CuAg2SnTe4 (space group I-42m); r2SCAN; formation energy from the elements: -0.14 eV/atom
Sc6Ru2Li3Ag (space group I4mm); r2SCAN; formation energy from the elements: -0.25 eV/atom
HPbOI (space group C2/m); r2SCAN (remark: doubtful: it includes the strain energy of another functional's geometry); formation energy from the elements: -1.14 eV/atom
ZrTi2Al4 (space group I4/mmm); r2SCAN; formation energy from the elements: -0.49 eV/atom
La3EuPo4 (space group Pm-3m); PBEsol; formation energy from the elements: -1.29 eV/atom
PbTe3 (space group P4/mmm); RPA@r²SCAN; formation energy from the elements: -0.13 eV/atom
LiBa2RuO6 (space group Fm-3m); SOGGA; formation energy from the elements: -1.99 eV/atom
Lu2YAlO6 (space group R-3); r2SCAN; formation energy from the elements: -3.63 eV/atom
NbV2C2 (space group R-3m); PBEsol; formation energy from the elements: -0.56 eV/atom
ZrTe4 (space group P4/mcc); PBEsol; formation energy from the elements: -0.59 eV/atom
PtCd5 (space group P-62m); optB88-vdW (remark: doubtful: it includes the strain energy of another functional's geometry); formation energy from the elements: -0.08 eV/atom
MgZr4Ag (space group P4/mmm); BEEF-vdW; formation energy from the elements: -0.04 eV/atom
TaNbPt2Zn8 (space group C2/m); r²SCAN+SOC; formation energy from the elements: -0.12 eV/atom
WNi2 (space group Immm); r²SCAN+rVV10; formation energy from the elements: -0.04 eV/atom
Rb2K3LiO2Te (space group Pmm2); r²SCAN+D4 (remark: doubtful: it includes the strain energy of another functional's geometry); formation energy from the elements: -1.29 eV/atom
LiSr2LaSe4 (space group P2/m); r2SCAN; formation energy from the elements: -2.15 eV/atom
TaWSi2C4 (space group P3m1); SG4; formation energy from the elements: 0.13 eV/atom
ZrSnTi2Te8 (space group C2/m); vdW-DF3-opt1; formation energy from the elements: -0.57 eV/atom
In2AlGa3As4Sb2 (space group Cm); LDA; formation energy from the elements: -0.19 eV/atom
InGa2Al3P6 (space group P3m1); PBEsol; formation energy from the elements: -0.44 eV/atom
La2AgP2O (space group C2/m); r²SCAN+D3(BJ)-ATM; formation energy from the elements: -1.90 eV/atom
RuB2 (space group Pmmn); RPA@r²SCAN; formation energy from the elements: -0.26 eV/atom
YPdIn (space group P-62m); r²SCAN+D3(BJ); formation energy from the elements: -0.93 eV/atom
Zn3AgCu2 (space group P4/mmm); PET-OMAD-S (machine-learned potential); formation energy from the elements: -0.09 eV/atom